DFT results

| Formula | Space group | Theory | Result | observed |
|---|---|---|---|---|
| Ru$_{2}$TaTi | P4/mmm, no. 123 | PBEsol | density 12.11 g cm⁻³; average distance from each atom to its closest neighbor 2.660 Å; a 3.068 Å; cell length c 6.280 Å; Ta-site bond length averaged over the 14 nearest neighbours 2.876 Å | - |
| ZrTiS4 | P-4m2 | PBEsol | density 3.936 g cm⁻³; average distance from each atom to its closest neighbor 2.471 Å; a 4.270 Å; cell length c 6.187 Å; S-site bond length averaged over the 2 nearest neighbours 2.471 Å | - |
| Cu2InAlTe4 | I-4 | PBEsol | density 5.703 g cm⁻³; average distance from each atom to its closest neighbor 2.600 Å; a 6.101 Å; cell length c 12.19 Å; Te-site bond length averaged over the 4 nearest neighbours 2.645 Å | - |
| WZrN$_{2}$ | P$\bar{6}$m2, no. 187 | PBEsol | density 11.64 g cm⁻³; average distance from each atom to its closest neighbor 2.179 Å; a 2.952 Å; cell length c 5.729 Å; Zr-site bond length averaged over the 6 nearest neighbours 2.330 Å | - |
| HgPbSe$_{2}$ | P3m1, no. 156 | r2SCAN+D3(BJ) | density 7.279 g cm⁻³; average distance from each atom to its closest neighbor 2.706 Å; a 4.331 Å; cell length c 15.89 Å; Se-site bond length averaged over the 3 nearest neighbours 2.706 Å | - |
| Hg2SeTe | Pmc21 | PBEsol | density 7.942 g cm⁻³; average distance from each atom to its closest neighbor 2.706 Å; a 4.479 Å; lattice parameter b 7.730 Å; cell length c 7.340 Å; Hg-site bond length averaged over the 6 nearest neighbours 3.275 Å | - |
| ZrSiCSn | R3m | rev-vdW-DF2 | density 5.907 g cm⁻³; average distance from each atom to its closest neighbor 2.225 Å; a 3.152 Å; cell length c 24.50 Å; Zr-site bond length averaged over the 7 nearest neighbours 3.076 Å | - |
| PbSi$_{4}$Ge$_{5}$ | R3m, no. 160 | PBE | density 4.734 g cm⁻³; average distance from each atom to its closest neighbor 2.463 Å; a 4.051 Å; cell length c 50.54 Å; Pb-site bond length averaged over the 4 nearest neighbours 2.670 Å | - |
| NiCoPd | P$\bar{6}$m2, no. 187 | PBE | density 9.793 g cm⁻³; average distance from each atom to its closest neighbor 2.448 Å; a 4.107 Å; cell length c 2.600 Å; Pd-site bond length averaged over the 8 nearest neighbours 2.678 Å | - |
| SnFeBa$_{2}$O$_{6}$ | Pmmm, no. 47 | PBEsol | density 6.881 g cm⁻³; average distance from each atom to its closest neighbor 2.116 Å; a 4.045 Å; lattice parameter b 7.979 Å; cell length c 8.152 Å; min. NN distance for Sn 2.023 Å | - |
| rutile GeO2 | P42/mnm | PBEsol | density 6.106 g cm⁻³; average distance from each atom to its closest neighbor 1.890 Å; a 4.435 Å; cell length c 2.893 Å; min. NN distance for Ge 1.890 Å | density = 6.239 g/cm³ (tetragonal, 298 K), a = 4.39, c = 2.86 Å (rutile) |
| TiZnPr$_{2}$O$_{6}$ | Fm$\bar{3}$m, no. 225 | PBEsol | density 7.000 g cm⁻³; average distance from each atom to its closest neighbor 2.076 Å; a 7.752 Å; Zn-site bond length averaged over the 6 nearest neighbours 1.976 Å | - |